DFT results

Crystal  Symmetry  Functional  Result
Zr3Ti2  C2/c  r2SCAN  zirconium 4d density of states at the Fermi energy per eV per zirconium atom 0.59; titanium 3d density of states at the Fermi energy per eV per titanium atom 1.02
Sr6Cr9O2S22  R-3  r2SCAN  strontium 4d density of states at the Fermi energy per eV per strontium atom 0.088; chromium 3d density of states at the Fermi energy per eV per chromium atom 0.95; oxygen 2p density of states at the Fermi energy per eV per oxygen atom 0.40; sulfur 3p density of states at the Fermi energy per eV per sulfur atom 0.48
orthorhombic Cr3 Cu2 Mn1 S8  Pmna  r2SCAN  copper 3d density of states at the Fermi energy per eV per copper atom 0.42; manganese 3d density of states at the Fermi energy per eV per manganese atom 0.069; chromium 3d density of states at the Fermi energy per eV per chromium atom 0.29; sulfur 3p density of states at the Fermi energy per eV per sulfur atom 0.34
tetragonal Ge3 La2 Pd1 Pt4  P-4m2  r2SCAN  lanthanum 5d density of states at the Fermi energy per eV per lanthanum atom 0.63; lanthanum 4f density of states at the Fermi energy per eV per lanthanum atom 0.090; palladium 4d density of states at the Fermi energy per eV per palladium atom 0.41; platinum 5d density of states at the Fermi energy per eV per platinum atom 0.38; germanium 4s density of states at the Fermi energy per eV per germanium atom 0.040; germanium 4p density of states at the Fermi energy per eV per germanium atom 0.55
tetragonal Ag1 Au6 Cr1  P4/mmm  r2SCAN  chromium 3d density of states at the Fermi energy per eV per chromium atom 0.25; silver 4d density of states at the Fermi energy per eV per silver atom 0.024; gold 5d density of states at the Fermi energy per eV per gold atom 0.090
hexagonal La1 Sn3 V1  P63/mmc  r2SCAN  lanthanum 5d density of states at the Fermi energy per eV per lanthanum atom 0.039; lanthanum 4f density of states at the Fermi energy per eV per lanthanum atom 0.016; vanadium 3d density of states at the Fermi energy per eV per vanadium atom 0.15; tin 5s density of states at the Fermi energy per eV per tin atom 0.001; tin 5p density of states at the Fermi energy per eV per tin atom 0.034
La4InTe2Se  P2/m  r²SCAN+rVV10  lanthanum 5d density of states at the Fermi energy per eV per lanthanum atom 0.72; lanthanum 4f density of states at the Fermi energy per eV per lanthanum atom 0.13; indium 5s density of states at the Fermi energy per eV per indium atom 0.003; indium 5p density of states at the Fermi energy per eV per indium atom 0.58; tellurium 5s density of states at the Fermi energy per eV per tellurium atom 0.004; tellurium 5p density of states at the Fermi energy per eV per tellurium atom 0.083
tetragonal Al2 Co1 Ir1  P4/mmm  r2SCAN  cobalt 3d density of states at the Fermi energy per eV per cobalt atom 0.24; iridium 5d density of states at the Fermi energy per eV per iridium atom 0.15; aluminum 3p density of states at the Fermi energy per eV per aluminum atom 0.080
Sr2Pt7Ga12  P-6  r2SCAN  strontium 4d density of states at the Fermi energy per eV per strontium atom 0.22; platinum 5d density of states at the Fermi energy per eV per platinum atom 0.18; gallium 4s density of states at the Fermi energy per eV per gallium atom 0.037; gallium 4p density of states at the Fermi energy per eV per gallium atom 0.27
orthorhombic La5 Pt2 Ru2  Cmce  r2SCAN  lanthanum 5d density of states at the Fermi energy per eV per lanthanum atom 0.65; lanthanum 4f density of states at the Fermi energy per eV per lanthanum atom 0.066; ruthenium 4d density of states at the Fermi energy per eV per ruthenium atom 0.45; platinum 5d density of states at the Fermi energy per eV per platinum atom 0.11
tetragonal Ca2 Ga1 Ni3 Si4  P-4m2  r2SCAN  calcium 3d density of states at the Fermi energy per eV per calcium atom 0.28; nickel 3d density of states at the Fermi energy per eV per nickel atom 0.42; gallium 4s density of states at the Fermi energy per eV per gallium atom 0.017; gallium 4p density of states at the Fermi energy per eV per gallium atom 0.15; silicon 3p density of states at the Fermi energy per eV per silicon atom 0.34
tetragonal Ca2 Ga3 Si1 Zn4  P-4m2  r2SCAN  calcium 3d density of states at the Fermi energy per eV per calcium atom 0.29; zinc 3d density of states at the Fermi energy per eV per zinc atom 0.016; gallium 4s density of states at the Fermi energy per eV per gallium atom 0.054; gallium 4p density of states at the Fermi energy per eV per gallium atom 0.54; silicon 3p density of states at the Fermi energy per eV per silicon atom 0.33